Calculated properties

According to PET-OMat-S (machine-learned potential), Sc substituting for Zn (site 2 of 2) in 4H-ZnS (space group P63mc) (1 in 16) has a ΔE_sub of -1.20 eV.
According to DFT-PBEsol, a substitutional Zn impurity at the Cu site (6-fold site) in Ni4Cu3In3 (space group P-3m1, trigonal) (sublattice concentration 1/9) has a density of states within about 0.4 eV of the Fermi energy of 0.568 states/eV per atom.
According to rMS-RPBEl, a substitutional Ge impurity at the As site in Ta4C2SbAs (space group P-6m2, hexagonal) (sublattice concentration 1/4) (remark: doubtful: it includes the strain energy of another functional's geometry) has a ΔE_sub of 0.50 eV.
According to HSE06+D3, a 2D sheet of In4Se3S (space group Pm, monoclinic) (2L) has an average nearest-neighbor distance of 2.595 Å, a z_max − z_min of the atomic positions of 13.87 Å and an average spacing between adjacent layers of 8.527 Å.
At the HISS level, Ir4Pt4CuNi5 (space group P-1, triclinic) shows a magnetic moment of 0.68 Bohr magnetons per atom.
At the r²SCAN+rVV10 level, a substitutional S impurity at the O site in Sc3PdO (space group Cmcm, orthorhombic) (sublattice concentration 1/6) shows a ΔE_sub of 2.82 eV.
At the PET-OMAD-S (machine-learned potential) level, ZrTiGe4 (space group F222, orthorhombic) shows a volume of 16.6 Å^3/atom.
At the DFT-PBEsol level, a substitutional Cd impurity at the Ir site in IrCuAl2 (space group Cmme, orthorhombic) (sublattice concentration 1/8) shows a density of states within about 0.4 eV of the Fermi energy of 0.237 states/eV per atom.
According to DFT-HSE06, Ta3Nb4Mo (space group Im-3m) has a density of states within about 0.4 eV of the Fermi energy of 1.048 states/eV per atom, a maximum phonon frequency at Γ (simulation cell) of 211.6 cm^-1 and a mixing energy relative to Ta3Mo5 and Ta3Nb5 in the Im-3m structure of 23.31 meV/atom.
At the DFT-r2SCAN level, a (100) slab of Gd2Te3 (gadolinium(III) telluride) (space group Pnma, orthorhombic) (11.9 Å thin film) shows an ionisation energy of 6.13 eV.
At the DFT-PBEsol level, a neutral Ni vacancy (6-fold site) in V6Ni7 (space group R-3m, rhombohedral) (52-atom host supercell) shows a density of states within about 0.4 eV of the Fermi energy of 1.272 states/eV per atom, a spin polarization near the Fermi level of 1.46 %, a total magnetization of the cell of 7.638 Bohr magnetons and a maximum site-projected spin moment of 0.783 Bohr magnetons.
At the PET-OMat-S (machine-learned potential) level, MgZrNi2Bi2 (space group I-42d, tetragonal) shows a lowest q = 0 optical phonon frequency ν_opt (minus sign if imaginary) of 70.84 cm^-1.
At the DFT-PBEsol level, Nb2MoZn (space group P4/mmm, tetragonal) shows a volume of 16.0 Å^3/atom.
According to PBEsol0, a neutral Hf vacancy (site 1 of 2) in Pb3Hf2SnO9 (space group P3m1, trigonal) (30-atom host supercell) has a calculated maximum bandgap in the neighbourhood of the Fermi energy of 1.389 eV, a calculated occupied-unoccupied gap of 0.855 eV, a total magnetization of the cell of 4 Bohr magnetons and a maximum site-projected spin moment of 0.897 Bohr magnetons.
At the DFT-HSE06 level, a (100) slab of Ca2MgPt2 (thickness ≈ 9 Å) (remark: doubtful) shows a density of states within about 0.2 eV of the Fermi energy of 0.357 states/eV per atom.
At the DFT-r2SCAN level, Zr2Nb2Pd (space group I4/mmm, tetragonal) shows a unit-cell edge length a of 3.367 Å, a lattice parameter c of 16.79 Å, a ρ_calc of 8.279 g cm⁻³, an average nearest-neighbor distance of 2.873 Å and a shortest interatomic distance d_min of 2.817 Å.
According to AK13, Pb7S5Se2 (space group I4/mmm, tetragonal) has a calculated maximum bandgap in the neighbourhood of the Fermi energy of 1.413 eV and a calculated occupied-unoccupied gap of 1.413 eV.
At the DFT-r2SCAN level, LaInZnTe3 (space group P21/m) shows a GH of 13.00 GPa, a Young's modulus E in the Hill approximation of 31.90 GPa, an isotropic Poisson ratio (VRH) of 0.228, a polycrystalline P-wave velocity of 2.610 km s⁻¹ and a vt (polycrystal) of 1.550 km s⁻¹.
According to DFT-HSE06, a substitutional Au impurity at the Pt site (next to 1 Al, 7 Pt and 4 Zn) in Pt5Zn2Al (space group Pbam, orthorhombic) (sublattice concentration 1/20) has a density of states within about 0.4 eV of the Fermi energy of 0.234 states/eV per atom.
According to MS0, a 2D sheet of VSnS2Se2 (space group P2/m, monoclinic) (layer count 1) has a density of states within about 0.2 eV of the Fermi energy of 0.295 states/eV per atom, a spin polarization near the Fermi level of 58.55 % and a maximum site-projected spin moment of 1.215 Bohr magnetons.
At the r²SCAN+rVV10 level, a substitutional Mn impurity at the Au site (site 2 of 2) in TlAu3O6 (space group C2/m, monoclinic) (sublattice concentration 1/9) shows a ΔE_sub of -4.36 eV.
According to DFT-HSE06, a substitutional In impurity at the Zr site (6-fold site) in Zr3Ge2SiN8 (space group Imm2, orthorhombic) (sublattice concentration 1/6) has a calculated occupied-unoccupied gap of 0.000 eV.
According to DFT-HSE06, As substituting for Te in Cu2HgGeSe2Te2 (space group C2) (1 in 8) has a density of states within about 0.4 eV of the Fermi energy of 0.239 states/eV per atom.
At the HSE12s level, a (10-11) slab of Sc2Hf3N4 (space group P-3m1, trigonal) (8.1 Å thin film) shows a density of states within about 0.2 eV of the Fermi energy of 0.351 states/eV per atom.